First-principles data

ordered Mg₀.₅Cd₀.₅S [P3̄m1, no. 164]; DFT (PBEsol); bulk modulus B_0: 79 GPa
Mo₅Al₂C₃ [R3̄m, no. 166]; SevenNet-l3i5 (machine-learned potential); bulk modulus B_0: 195 GPa